Calculated properties

## melt-quenched amorphous InGaZnO4 (quench rate 3 K/ps), O atom (bonded to 2 In, 1 Ga and 1 Zn; 3.60 Å from the defect) at an O vacancy (charge 0; the missing O was bonded to 2 In, 1 Ga and 1 Zn; nearest metals Ga at 1.5 Å, Zn at 1.8 Å, In at 2.0 Å, In at 2.5 Å and Zn at 3.3 Å)
r2SCAN results
remark: such values missed their lab check; a learned potential made the glass
quadrupole coupling C_Q of ¹⁷O: 3.11 MHz
field-gradient asymmetry η: 0.62